Calculated properties

Ti6MoWGe4 (space group C2/m) | hybrid DFT (HSE06) | calculated electronic band gap: 0.00 eV